HSE06 predicts that Cd2BeMg3Se6 (P1, #1) has an energy of mixing from Be2CdSe3 and Mg2CdSe3 in the Cc structure of 14.82 meV/atom.